Calculated properties

NiGe, (001) film, about 9 Å thick, with Si for the outermost Ge / PBEsol (remark: doubtful) / DOS near EF (about ±0.2 eV): 0.505 states/eV per atom
MoCrSiGe (space group P21) / PBEsol / DOS near EF (about ±0.2 eV): 0.709 states/eV per atom / spin polarization near EF: 19.08 % / max. atomic spin moment ms: 1.540 μB
(101̄0)-oriented hexagonal Hf₂S surface (space group P6₃/mmc), 5.9 Å thick film / PBEsol / DOS near EF (about ±0.2 eV): 1.219 states/eV per atom
1T-TiSe2 (space group P-3m1), sheet, 1 layer / PBEsol / DOS near EF (about ±0.2 eV): 0.312 states/eV per atom
(111)-oriented cubic Ru₃Ta surface (space group Pm3̄m), 6.7 Å thick film / r2SCAN / DOS near EF (about ±0.2 eV): 1.127 states/eV per atom
(111)-oriented cubic HfRh₃ surface (space group Pm3̄m), 9.1 Å thick film / PBE / DOS near EF (about ±0.2 eV): 1.039 states/eV per atom
Zr2CSe (space group R-3m), (11-20) surface, 6.9 Å film / PBEsol / DOS near EF (about ±0.2 eV): 0.531 states/eV per atom
silver subfluoride (Ag₂F), (101̄0) face, 7.6 Å thick film / r2SCAN+D3(BJ) / DOS near EF (about ±0.2 eV): 0.143 states/eV per atom
Ti2O3 (space group R-3c), (0001) surface, 4.6 Å film / r2SCAN / DOS near EF (about ±0.2 eV): 0.658 states/eV per atom
simple cubic Ge (space group Pm-3m), (001) surface, 8.1 Å film / r2SCAN / DOS near EF (about ±0.2 eV): 0.571 states/eV per atom
(110)-oriented fluorite-type Al₂Cu surface, 8.1 Å thick film / LDA / DOS near EF (about ±0.2 eV): 0.475 states/eV per atom
(112̄0)-oriented hexagonal N₂NbTi surface (space group P6̄m2), 5.8 Å thick film / r2SCAN / DOS near EF (about ±0.2 eV): 0.558 states/eV per atom
(010)-oriented orthorhombic MoNb surface (space group Cmmm), 4.5 Å thick film / PBEsol / DOS near EF (about ±0.2 eV): 1.283 states/eV per atom
orthorhombic CoFe₃ (space group Immm) / PBEsol / DOS near EF (about ±0.2 eV): 0.615 states/eV per atom / mean magnitude of the group velocity on the Fermi surface: 3.920 10⁵ m/s / spin polarization near EF: -4.71 % / max. atomic spin moment ms: 2.555 μB
B2 PtAl (space group Pm-3m), (110) surface, 15.3 Å film / PBE / DOS near EF (about ±0.2 eV): 0.376 states/eV per atom
NaSn2As2 (space group R-3m), (11-20) surface, 6.1 Å film / r2SCAN / DOS near EF (about ±0.2 eV): 0.826 states/eV per atom
(100)-oriented tetragonal SbTeTh surface (space group P4/nmm), 4.4 Å thick film / r2SCAN+SOC (remark: doubtful) / DOS near EF (about ±0.2 eV): 0.584 states/eV per atom
3R-NbS₂ (space group R3m) / rVV10 / DOS near EF (about ±0.2 eV): 0.995 states/eV per atom / mean magnitude of the group velocity on the Fermi surface: 2.066 10⁵ m/s
(010)-oriented monoclinic CdNiPt₂ surface (space group C2/m), 5.5 Å thick film / r2SCAN / DOS near EF (about ±0.2 eV): 1.532 states/eV per atom
L10 IrV (space group P4/mmm), (110) surface, 9.6 Å film / r2SCAN / DOS near EF (about ±0.2 eV): 1.064 states/eV per atom
(010)-oriented monoclinic Co₂NiSi₂V surface (space group P2₁/m), 7.1 Å thick film / PBEsol / DOS near EF (about ±0.2 eV): 0.811 states/eV per atom
(001)-oriented rock-salt LaP surface, 9.1 Å thick film / PBE (remark: doubtful) / DOS near EF (about ±0.2 eV): 0.051 states/eV per atom
orthorhombic AuCuSn₈ (space group C222) / PBE (remark: doubtful) / DOS near EF (about ±0.2 eV): 0.484 states/eV per atom
PtGe2 (space group Pnnm) / PBEsol+SOC / DOS near EF (about ±0.2 eV): 0.346 states/eV per atom
(100)-oriented monoclinic CoGeNiSi surface (space group P2₁), 4.5 Å thick film / LDA / DOS near EF (about ±0.2 eV): 0.734 states/eV per atom
LiTi2O4 (space group Imm2) / PBEsol / DOS near EF (about ±0.2 eV): 0.209 states/eV per atom
orthorhombic ClOTi (space group Pmmn), two-dimensional (2D) nanosheet, 2 layers thick / LDA / DOS near EF (about ±0.2 eV): 0.514 states/eV per atom
(0001)-oriented trigonal Fe₂Mn surface (space group P3̄m1), 4.8 Å thick film / PBE / DOS near EF (about ±0.2 eV): 0.976 states/eV per atom / spin polarization near EF: -16.79 % / max. atomic spin moment ms: 2.783 μB
(010)-oriented orthorhombic AlCuNi surface (space group Imm2), 9.8 Å thick film / PBE / DOS near EF (about ±0.2 eV): 0.520 states/eV per atom
trigonal As₂C₂Te (space group P3̄m1) / r2SCAN+D3(BJ) / DOS near EF (about ±0.2 eV): 0.211 states/eV per atom
(112̄0)-oriented alpha-CTa₂ surface (space group P3̄m1), 4.6 Å thick film / PBE / DOS near EF (about ±0.2 eV): 0.778 states/eV per atom
(100)-oriented MnP-type PW surface (space group Pnma), 11.5 Å thick film / PBE / DOS near EF (about ±0.2 eV): 0.487 states/eV per atom